Calculated properties

Task: estimate the r²SCAN result for Ti8V2Ir (space group C2/m).
Answer: magnetization M 0.00 μB/atom

Task: estimate the r²SCAN result for BaCoRhAs2 (space group No. 119).
Answer: magnetization M 0.00 μB/atom

Q: What does r2SCAN+rVV10 give for Ba2MnTeSe2 (space group No. 62)?
A: The magnetization M is 0.00 μB/atom.

Q: What does r²SCAN give for Mn2PdAu (space group No. 47)?
A: The magnetization M is 0.00 μB/atom.

Task: estimate the r²SCAN result for Sc5Sn (space group No. 65).
Answer: magnetization M 0.47 μB/atom

Q: What does r²SCAN give for Sr2AgIrO6 (space group No. 2)?
A: The magnetization M is 0.00 μB/atom.

Q: What does r2SCAN+U give for CaCrNpO6 (space group P-31c)?
A: The magnetization M is 0.33 μB/atom.

Task: estimate the r2SCAN+U result for Nb-1212 (Sr2GdCu2NbO8) (space group No. 140).
Answer: magnetization M 0.00 μB/atom

Q: What does r²SCAN give for CaLaY (space group No. 107)?
A: The magnetization M is 0.00 μB/atom.

Task: estimate the r²SCAN result for SrAuTeO6 (space group No. 5).
Answer: magnetization M 0.00 μB/atom

Q: What does r²SCAN give for Na2PdNpO6 (space group No. 148)?
A: The magnetization M is 0.00 μB/atom.

Q: What does r2SCAN+rVV10 give for C16H14MnN3O4 (space group No. 2)?
A: The magnetization M is 0.00 μB/atom.

Task: estimate the r²SCAN result for Sc2Mn2Sn2C (space group No. 12).
Answer: magnetization M 0.00 μB/atom

Task: estimate the r²SCAN result for HfWMn (space group No. 74).
Answer: magnetization M 0.00 μB/atom

Q: What does r²SCAN give for Fe4Co8AlSi3 (space group No. 166)?
A: The magnetization M is 1.44 μB/atom.

Task: estimate the r²SCAN result for NiPt4Cu3 (space group No. 139).
Answer: magnetization M 0.00 μB/atom